Simulation summary

compound & symmetry & system & theory & remark & result \\
\hline
Zn₂Pd₅Cd & P4₂/mmc, no. 131 & - & DFT (PBEsol) & - & V/N 15 A^3/atom \\
In₃Al₅Cu₄Cr₂ & C2, no. 5 & - & DFT (PBEsol) & - & mean distance between the chromium site and the 10 closest atoms 2.698 Å \\
In₃Cd₂ZnV & C2/m, no. 12 & - & HSE06 hybrid DFT & - & DOS within ~0.2 eV of EF 0.302 states/eV per atom \\
Ni₁₄CoPt & Amm2, no. 38 & - & r2SCAN meta-GGA & - & mass density 10.20 g cm⁻³; nearest-neighbor distance averaged over all atoms 2.462 Å; lattice parameter along the a axis 8.138 Å; lattice parameter b 4.979 Å; c-axis lattice parameter 8.642 Å; mean distance between the platinum site and the 12 closest atoms 2.515 Å \\
V2GaC & P63/mmc & - & DFT-LDA & - & DOS within ~0.2 eV of EF 0.548 states/eV per atom \\
NiMnSb₂ & P3̄m1, no. 164 & - & PET-OMat-S (machine-learned potential) & not the ground state & elastic constant C44 56.48 GPa; VRH Poisson's ratio 0.243; polycrystalline longitudinal sound velocity 3.894 km/s; shear sound speed (polycrystalline) 2.270 km/s; Debye temperature from elastic constants 282.0 K \\
ZnHf₈ & I4/mmm, no. 139 & pressurized to 1 GPa & r2SCAN meta-GGA & - & DOS within ~0.2 eV of EF 0.874 states/eV per atom \\
ScPd2Ga4 & R-3m & -1% uniaxial strain along [11-20] & DFT (PBEsol) & - & V/N 16 A^3/atom \\